* Mg2VO3 [C2/m]: Boltzmann equation in r2SCAN+U mean relative phonon linewidth at 300 K (BTE, r2SCAN+U) 0.65 %
* CuGa2O4 [No. 141], temperature: 300: Boltzmann equation in r2SCAN+U mean relative phonon linewidth at 300 K (BTE, r2SCAN+U) 4.62 %, wave-like tunneling fraction of the lattice thermal conductivity at 300 K from the Boltzmann transport equation with r2SCAN+U 19.33 %
* Rb4Cu6O5 [P-62c], temperature: 300: Boltzmann equation in r2SCAN+U mean relative phonon linewidth at 300 K (BTE, r2SCAN+U) 6.10 %, wave-like tunneling fraction of the lattice thermal conductivity at 300 K from the Boltzmann transport equation with r2SCAN+U 47.00 %
* Tl5V3O12 [No. 15]: Boltzmann equation in r2SCAN+U mean relative phonon linewidth at 300 K (BTE, r2SCAN+U) 16.4 %